HSE06+D3(BJ) predicts that Se2I2BrCl in P1 has a calculated band gap E_g of 1.64 eV.
DFT-r2SCAN gives Ti₂MoZn in Fm-3m a bulk resistivity at room temperature of 36.7 micro-ohm cm.
DFT-PBEsol predicts that Al2HfO5 in Cmcm (remark: doubtful: two programs disagree under PBEsol) has a total (electronic + ionic) dielectric constant of 21.4.
DFT-HSE06 predicts that GeO₂ in Pnma has a lowest zone-center optical phonon frequency (negative if imaginary) of 62.09 1/cm.
r2SCAN+D3(BJ)-ATM predicts that P₂O₂Te in I4/mmm has a ΔE_f of -0.08 eV/atom.
PET-MAD-S 1.6 (machine-learned potential) predicts that ordered Sn₁.₂₅Si₀.₇₅Pb in P3m1 has a VRH shear modulus G of 18.17 GPa, a Young's modulus E in the Hill approximation of 47.71 GPa, a second-order elastic constant C11 of 67.83 GPa, a second-order elastic constant C12 of 31.29 GPa, a second-order elastic constant C13 of 26.23 GPa and a second-order elastic constant C33 of 78.78 GPa.
DFT-HSE06 gives ordered In₀.₆Ga₀.₄As₀.₂Sb₀.₈ in R3m (uniaxial strain ∥ [0001]: -2.25%) a mean atomic volume of 30.8 Å3/atom.
DFT-HSE06 predicts that ordered HgGa₀.₅Al₀.₅ in C2/m (remark: without LO-TO splitting) has a highest Γ-point phonon frequency of 227 1/cm.
SevenNet-0 (machine-learned potential) predicts that ordered Cd₀.₅Zn₀.₅Te in Cm has a mean atomic volume of 32.8 Å3/atom.
DFT-r2SCAN predicts that Rb₃BrI₂ in P-3m1 has a CBM effective mass of 0.36 m_0.
B1WC gives ZnGaAlS₂O₂ in C2 a mean atomic volume of 16.1 Å3/atom.
BEEF-vdW gives Ca₂HfVN₄ in P2/m a ΔE_f of -1.21 eV/atom.
DFT-PBEsol gives CsOsF₆ in R-3 (uniaxial ε_[1-100] = +3%, ε_⊥ = 0) a net spin moment of 0.38 μB/atom.
DFT-r2SCAN gives n = 3 Ruddlesden–Popper Sr₄Ti₃O₁₀ ((001) in-plane biaxial strain of -0.5%) a lattice parameter along the a axis of 3.885 Å, a c-axis lattice parameter of 28.24 Å, a ρ of 5.096 g/cm³, a mean nearest-neighbor separation of 2.105 Å, a shortest Ti–neighbor distance in the first coordination shell of 1.943 Å and a maximum first-shell Ti–neighbour separation r_max of 1.995 Å. Measurements on unstrained Sr4Ti3O10 (Ruddlesden-Popper, I4/mmm) find a = 3.9, c = 28.1 Å.
DFT-PBEsol gives Ra₂ZnSeO₆ in Fm-3m a mean atomic volume of 13.3 Å3/atom.
DFT-PBEsol predicts that ordered ZnS₀.₂₅Se₀.₅Te₀.₂₅ in Cm has a bulk modulus of 63 GPa.
DFT-HSE06 gives ZrCo2P2 in P-3m1 (at 1.5 GPa) (remark: without LO-TO splitting) a highest Γ-point phonon frequency of 425 1/cm.
DFT-HSE06 predicts that ZrVAl₂ in I4/mmm has a ΔE_f of -0.36 eV/atom.
DFT-HSE06 gives BeZn2OTe2 in P63mc a ΔE_f of -0.76 eV/atom.
DFT-PBEsol gives Y₂NO in C2/m a mean atomic volume of 13.9 Å3/atom.
DFT-HSE06 gives YInS₂ in P6₃/mmc a calculated band gap E_g of 1.49 eV.
DFT-PBEsol predicts that WMoRu2 in P4/mmm has a N(E) within ~0.2 eV of E_F of 1.014 states/eV per atom, a mean carrier speed at the Fermi energy of 5.244 10⁵ m/s, a VRH shear modulus G of 131.0 GPa, a Young's modulus E in the Hill approximation of 345.5 GPa, a second-order elastic constant C11 of 542.6 GPa and a second-order elastic constant C12 of 141.6 GPa.
r2SCAN+SOC predicts that CsRbThSnS₄ in P2/m has a ΔE_f of -1.58 eV/atom.
DFT-PBEsol predicts that Zr2NbVN4 in P3m1 has a lowest zone-center optical phonon frequency (negative if imaginary) of 101.9 1/cm, a phonon-limited basal-plane resistivity at 300 K of 66.45 micro-ohm cm, a c-axis resistivity due to electron-phonon scattering at 300 K of 50.47 micro-ohm cm, an electron-phonon coupling strength λ of 0.683 and an average distance an electron travels between collisions at 300 K of 3.102 nm.
DFT-r2SCAN gives Mo₆IrPt in P4/mmm a mean atomic volume of 15.3 Å3/atom.
PBEsol+SOC gives CoPdNi₄ in P3m1 a N(E) within ~0.2 eV of E_F of 1.421 states/eV per atom, a largest local spin magnetic moment μ_spin of 1.732 Bohr magnetons and a highest atom-resolved orbital moment m_L in absolute value of 0.075 Bohr magnetons.
PBEsol0 predicts that CsSnBr₃ in I4/mcm has a calculated minimum direct band gap of 1.514 eV.
DFT-HSE06 gives Y2Ni4Ge2SbAs in Amm2 a N(E) within ~0.4 eV of E_F of 0.317 states/eV per atom, a VRH shear modulus G of 47.16 GPa, a Young's modulus E in the Hill approximation of 125.3 GPa, a highest Gamma-point phonon wavenumber of the calculated cell of 269.4 1/cm, a mixing energy relative to YNi₂GeAs and YNi₂GeSb in the I4mm structure of -3.091 meV atom⁻¹ and a polycrystalline Poisson's ratio ν (Hill average) of 0.329.
MACE-MPA-0 (machine-learned potential) gives Au₃Cu in Pm-3m a ΔE_f of -0.01 eV/atom. Experimentally, Au3Cu (phase not stated) has a formation enthalpy of -16.1 kJ/mol (298 K).
DFT-HSE06 gives Hf2NiGa3 in R-3m a lowest zone-center optical phonon frequency (negative if imaginary) of 90.33 1/cm.
DFT-r2SCAN predicts that BaTa₂O₆ in P-31m ((11-20) in-plane biaxial strain of -3%) (remark: without LO-TO splitting) has a highest Γ-point phonon frequency of 785 1/cm.
PET-MAD-S 1.6 (machine-learned potential) predicts that BaSrPF in P4/nmm (remark: without LO-TO splitting) has a highest Γ-point phonon frequency of 259 1/cm.